Computed values

[rev-vdW-DF2] a parallel bilayer of CdI2-type ZnCl2 on PtS2 midway between AbC AbC and AbC BcA stacking, sites lettered from the bottom, anions in capitals, strained to a common lattice (remark: not checked against measurements): stacking energy relative to AbC AbC = 13.60 meV per unit cell, vertical separation between the closest atomic planes of neighboring layers = 3.146 Å, electrostatic potential jump from the vacuum below to the vacuum above = 153.9 mV
[r2SCAN+rVV10] parallel bilayer of MgI2 in AbC CaB stacking, stacking listed bottom to top, anions in uppercase (remark: not checked against measurements): stacking energy relative to AbC AbC = 63.59 meV per unit cell, vertical separation between the closest atomic planes of neighboring layers = 4.254 Å
[HSE06-D3(BJ) on r2SCAN+rVV10 geometries] bilayer of BiTeBr (Te-Bi-Br from the bottom) midway between AbC AbC and AbC BcA stacking, stacking listed bottom to top, anions in uppercase (remark: not checked against measurements; sensitive to the layer spacing, which this method didn't relax): stacking energy relative to AbC AbC = 38.98 meV per unit cell
[r2SCAN+rVV10] parallel bilayer of MgCl2 on ZrS2 midway between AbC AbC and AbC BcA stacking, registry given bottom first, anions in caps, strained to a shared lattice constant a (remark: not checked against measurements): stacking energy relative to AbC AbC = 14.47 meV per unit cell, vertical separation between the closest atomic planes of neighboring layers = 3.207 Å, electrostatic potential jump from the vacuum below to the vacuum above = 81.1 mV
[HSE06-D3(BJ) on r2SCAN+rVV10 geometries] parallel bilayer of MgCl2 on SnS2 midway between AbC AbC and AbC BcA stacking, registry given bottom first, anions in caps, strained to a shared lattice constant a (remark: not checked against measurements; sensitive to the layer spacing, which this method didn't relax): stacking energy relative to AbC AbC = 15.09 meV per unit cell
[LDA] two-layer MgBr2 in parallel orientation (bottom layer AbC, top layer BcA), stacking listed bottom to top, anions in uppercase (remark: not checked against measurements): stacking energy relative to AbC AbC = 1.77 meV per unit cell, vertical separation between the closest atomic planes of neighboring layers = 3.151 Å, interlayer C-mode frequency (rigid-layer approximation) = 14.4 cm-1, interlayer breathing mode of rigid layers = 31.8 cm-1
[r2SCAN+rVV10] bilayer of HfSSe (S-Hf-Se from the bottom) in AbC BcA stacking, stacking listed bottom to top, anions in uppercase (remark: not checked against measurements): stacking energy relative to AbC AbC = 20.70 meV per unit cell, electrostatic potential jump from the vacuum below to the vacuum above = -122.8 mV, interlayer charge transfer (electrons moved from the lower to the upper layer) = 0.53 ×10¹² cm⁻²
[optB86b-vdW] AbC BcA parallel bilayer of CdI2-structured ZnI2, stacking listed bottom to top, anions in uppercase (remark: not checked against measurements; sensitive to the choice of valence shells): stacking energy relative to AbC AbC = 5.68 meV per unit cell, vertical separation between the closest atomic planes of neighboring layers = 3.522 Å
[r2SCAN+rVV10] AbC CaB-derived PtSSe/HfS2 bilayer with the upper PtSSe layer translated by 7/12 of the long diagonal, S-Pt-Se from the bottom, stacking written bottom to top (capitals = anions), both layers on one strained lattice, AbC AbC at 1/3 (remark: not checked against measurements): stacking energy relative to AbC AbC = 25.16 meV per unit cell, vertical separation between the closest atomic planes of neighboring layers = 3.114 Å, electrostatic potential jump from the vacuum below to the vacuum above = 691.4 mV